First-principles data

Calculations on CoNb (P2/m, no. 10) with DFT-LDA yield a volume of 13.4 Å³ per atom.
With optB88-vdW, we obtain for CuAuSn (I4/mmm) (+4.5% uniaxial strain along [110]) (remark: doubtful) a total energy per atom referenced to zero strain of 6.103 meV per atom.
With MACE-MPA-0 (machine-learned potential), we obtain for GaAl3P2Bi2 (R3m) (+1.5% biaxial strain in the (0001) plane) a lowest zone-center optical phonon frequency (negative if imaginary) of 35.58 1/cm.
With PET-OMat-S (machine-learned potential), we obtain for YZr2N3 (P-3m1) a formation energy per atom of -1.83 eV atom⁻¹.
With MACE-MPA-0 (machine-learned potential), we obtain for PbCdAg2S2Se2 (Fmm2, no. 42) (applied [100]–[010] shear of +3.6%) a lowest zone-center optical phonon frequency (negative if imaginary) of 32.78 1/cm.
Calculations on Ga4NP2As (R3m, no. 160) with GFN1-xTB (tight binding) yield a volume of 20.5 Å³ per atom.
Calculations on ZnRbAs (P63/mmc, no. 194) with PET-OMat-S (machine-learned potential) yield a c44 of 12.15 GPa, a Poisson's ratio (Hill) of 0.206, a longitudinal wave velocity of the polycrystalline aggregate of 3.632 km s⁻¹, an isotropic aggregate V_S of 2.211 km s⁻¹ and an elastic Debye temperature θ_D of 235.2 K.
Calculations on Cs2TaOCl5 (I4mm) with r2SCAN meta-GGA yield a volume of 30.4 Å³ per atom.
With r2SCAN meta-GGA, we obtain for W2Nb2Ge3Si5 (P4mm) an electron-phonon resistivity at 300 K of 17.7 uOhm cm.
Calculations on NbAlPb2O6 (Fm-3m, no. 225) with SevenNet-l3i5 (machine-learned potential) yield a longitudinal wave velocity of the polycrystalline aggregate of 5.718 km s⁻¹, an isotropic aggregate V_S of 3.059 km s⁻¹ and an elastic Debye temperature θ_D of 438.1 K.
Calculations on SnRuMg2 (P63/mmc, no. 194) with vdW-DF2 yield an electronic density of states near the Fermi level (within about 0.2 eV) of 0.659 states/eV per atom.
With HSE06 hybrid DFT, we obtain for InAu2Sb (Pm) (-0.75% uniaxial strain along [010]) (remark: doubtful: it relaxed to a cell whose proportions differ from the given one's by over 8%) an electronic density of states near the Fermi level (within about 0.2 eV) of 0.319 states/eV per atom, a ⟨v_F⟩ of 10.32 10⁵ m/s, a total energy per atom referenced to zero strain of 0.226 meV per atom and a σ_uniaxial (tensile > 0) of -0.303 GPa.